Computed values

Task: estimate the r2SCAN result for Sr3Al4 in Immm, #71.
Answer: shear modulus 22.5 GPa, Young's modulus 55.3 GPa, Poisson ratio 0.23, density 2.80 g/cm³, hydrostatic bulk modulus 33.6 GPa and universal anisotropy index 0.42

Task: estimate the r2SCAN result for PuGeOSe2 in P21/m, #11.
Answer: volume 20.1 Å³/atom